DFT results

Task: estimate the r²SCAN+rVV10 with HSE06 band edges result for Fm-3m Co2MnGe(110) on F-43m CdS(110) (remark: this method failed a lab check: a barrier's change between two metals on one substrate).
Answer: electron barrier height -0.19 eV and hole barrier height 2.30 eV

Q: What does r²SCAN+rVV10 with HSE06 band edges give for a Cmmm Nb5B6 (010)/Pn-3m Cu2O (111) stack (remark: this method failed a lab check: a barrier's change between two metals on one substrate)?
A: The electron barrier height is 0.85 eV and the hole barrier height is 1.10 eV.

Q: What does r²SCAN+rVV10 with HSE06 band edges give for monolayer ZrNCl on As(01-12) (remark: this method failed a lab check: a barrier's change between two contacts, against spectra)?
A: The electron barrier height is 0.222 eV and the hole barrier height is 2.659 eV.

Task: estimate the r²SCAN+rVV10 with HSE06 band edges result for P6/mmm YSi2(11-20) on P212121 Rb2S5(001) (remark: this method failed a lab check: a barrier's change between two metals on one substrate).
Answer: electron barrier height 1.50 eV and hole barrier height 1.26 eV

Task: estimate the r²SCAN with hybrid band edges result for amorphous Si0.7La0.3O1.85 on monolayer WS2 (remark: a learned potential made the glass; this method failed its lab check).
Answer: CBO (Si0.7La0.3O1.85 relative to WS2) 2.603 eV and VBO (hole barrier) 3.208 eV

Task: estimate the r²SCAN with HSE06 band edges result for a film of Zr2Si on Si (100), with interfacial Mo (remark: this method failed its lab check).
Answer: electron barrier height 0.30 eV and hole barrier height 0.82 eV

Q: What does r²SCAN with hybrid band edges give for B0.6Ta0.4O1.9 on top of 4H-SiC (remark: a learned potential made the glass; this method failed a lab check: barrier for electrons)?
A: The CBO (B0.6Ta0.4O1.9 relative to 4H-SiC) is 0.948 eV.

Task: estimate the r²SCAN+rVV10 with HSE06 band edges result for a Fm-3m Fe3Si (111)/R3m InSe (0001) stack (remark: this method failed a lab check: a barrier's change between two metals on one substrate).
Answer: electron barrier height 0.84 eV and hole barrier height 0.29 eV

Q: What does r²SCAN with hybrid band edges give for Hf0.8Sr0.2O1.31N0.33 on top of 4H-SiC (remark: a learned potential made the glass; this method failed a lab check: barrier for electrons)?
A: The CBO (Hf0.8Sr0.2O1.31N0.33 relative to 4H-SiC) is 0.457 eV.

Task: estimate the hybrid DFT (HSE06) result for H_i at the Er3Si5(0001)/Si(111) interface (incorporated dose: 1.3x10^14 at/cm2) (remark: an idealized interface; the same calculation in r2SCAN failed its lab check).
Answer: Φ_Bn 0.18 eV and SBH for holes 0.97 eV

Q: What does r²SCAN+rVV10 with HSE06 band edges give for an Ag (001)/TiO2 (101) (rutile type) stack?
A: The electron barrier height is 0.41 eV.
Measurements on Ag on TiO2 find a Schottky barrier for electrons of 0.9 eV (film, approximate, after annealing at 250 C in air, I-V).

Q: What does r²SCAN+rVV10 with HSE06 band edges give for Fm-3m Ag(111) on R-3 NiTiO3(0001) (remark: this method failed a lab check: a barrier's change between two metals on one substrate)?
A: The electron barrier height is 1.73 eV and the hole barrier height is 2.43 eV.

Q: What does r²SCAN with HSE06 band edges give for a film of ScCu2Ga on AlN (000-1) (remark: this method failed its lab check)?
A: The electron barrier height is 1.47 eV and the hole barrier height is 4.13 eV.

Task: estimate the r²SCAN+rVV10 with HSE06 band edges result for a P6/mmm YCu5 (10-10)/Cmce KO (111) stack (remark: this method failed a lab check: a barrier's change between two metals on one substrate).
Answer: electron barrier height 1.74 eV and hole barrier height 2.50 eV

Q: What does r²SCAN with HSE06 band edges give for TiNi3 on Ga2AsSb(001) (remark: this method failed its lab check)?
A: The electron barrier height is 0.10 eV and the hole barrier height is 0.31 eV.

Q: What does r²SCAN with hybrid band edges give for Dy0.6Hf0.4O1.7 on top of SiGe3 (remark: a learned potential made the glass; this method failed its lab check; 4f levels left out)?
A: The CBO (Dy0.6Hf0.4O1.7 relative to SiGe3) is 2.362 eV and the VBO (hole barrier) is 2.882 eV.